Calculations on the reaction Al(dmap)(CH3)* → Al(dmap)* + CH3* on Al/Ni-terminated NiAl(110) (dmap: 1-dimethylamino-2-propoxide) with r2SCAN+rVV10//rev-vdW-DF2 (remark: the same calculation in rev-vdW-DF2 missed its lab check) yield a barrier height from the adsorbed reactant to the transition state of 1.21 eV.